AlInN2 [P4/mmm] was studied in PET-OMat-S (machine-learned potential), where its formation energy referenced to the Fm3̄m phases of AlN and InN equals 292.7 meV per atom.
Al₃InN₄ [Pm3̄m] was studied in PBEsol+D3 (remark: doubtful: it includes the strain energy of another functional's geometry), where its formation energy referenced to the Fm3̄m phases of AlN and InN equals 238.0 meV per atom.